Calculated properties

[HSE06 hybrid DFT] monoclinic HfO₂, C_O-Hᵢ complex, charge 0, spin 1/2, on the O site with 3 Hf at a mean 2.08 Å, about C1 symmetry, nucleus: Hf with 6 O at 2.03 to 2.27 Å and 1 C at 2.30 Å, 2.3 Å from the atom with the most spin (remark: this charge is never the stable one; the isotropic part lacks core polarization): isotropic ¹⁷⁷Hf hyperfine coupling a = 58.4 MHz, axial ¹⁷⁷Hf hyperfine coupling b (A∥ = a + 2b) = 5.83 MHz